Computed values

With G0W0@ωB97X-D3(BJ)//ωB97X-D3(BJ), we obtain for gaseous CoFCl(tmeda) (name: chlorofluoro(tetramethylethylenediamine)cobalt) (remark: not checked against measurements) an E$_B$ of occupied level 1 (numbered from the HOMO, degenerate levels grouped) of 8.4 eV, an E$_B$ of occupied level 2 (numbered from the HOMO, degenerate levels grouped) of 9.0 eV, an E$_B$ of occupied level 3 (numbered from the HOMO, degenerate levels grouped) of 9.1 eV, an E$_B$ of occupied level 4 (numbered from the HOMO, degenerate levels grouped) of 9.3 eV, an E$_B$ of occupied level 5 (numbered from the HOMO, degenerate levels grouped) of 9.7 eV and an E$_B$ of occupied level 6 (numbered from the HOMO, degenerate levels grouped) of 9.7 eV. With DFT-r2SCAN, we obtain for the 12 non-hydroxyl O atoms (those within 4 Å of the defect) at interstitial H (charge -1; as a hydroxyl; nearest metals Zn at 2.7 Å, In at 2.7 Å, Zn at 2.8 Å, Zn at 3.1 Å and Zn at 3.1 Å) in amorphous In-Zn oxide (In:Zn = 1:2) (remark: not checked against measurements; a learned potential made the glass; it may ionize in a larger cell; metals trap two of the electrons, and in HSE06 such forms are almost never as stable as charge +1; includes a lasting rearrangement of the glass; without the cell's charged background, about 0.2 eV higher per unit of positive charge) an average initial-state O 1s core-level binding energy shift relative to the same atoms in the defect-free structure of -0.12 eV. Calculations on Sc(CH3NCH2)(N(CH3)2) adsorbed on Sc/Si-terminated ScSi(010) (axes c < a < b) with rev-vdW-DF2 yield a longest C–N bond in the adsorbed species of 1.47 Å. With optB88-vdW//rev-vdW-DF2, we obtain for Ru(C2H5)Cl3(ads) → RuCl3(ads) + C2H5(ads) on mixed-terminated (Al/Ru) RuAl(110) (remark: the same calculation in rev-vdW-DF2 missed its lab check; further bonds break past the saddle) an activation barrier relative to the adsorbed reactant of 0.65 eV.